Task: estimate the r²SCAN result for HfTi3Si3Ge in Pm.
Answer: volume 16 Å³ per atom

Task: estimate the vdW-DF result for In substituting for Al (site 4 of 5) in GaAl5As6 in P3m1 (1 in 15) (remark: doubtful: it includes the strain energy of another functional's geometry).
Answer: substitution energy 0.9 eV